{"compound": "NaCuIrBr6", "space_group": "P-31c, no. 163", "method": "DFT (r2SCAN)", "stiffness constant D in the magnon dispersion E = Dq² [meV Å²]": 295, "magnetic exchange stiffness (A_ex) [pJ/m]": 0.51}
{"compound": "iridium diphosphide", "space_group": "P21/c, no. 14", "system": "O_P, Wyckoff position 4e at (0.34, 0.62, 0.13)", "method": "DD-RSH-CAM", "remark": "further charges may be stable", "(1+/0) CTL above the VBM [eV]": 0.49, "(1+/0) CTL below the CBM [eV]": 0.45, "(0/1-) CTL above the VBM [eV]": 0.76, "(0/1-) CTL below the CBM [eV]": 0.18}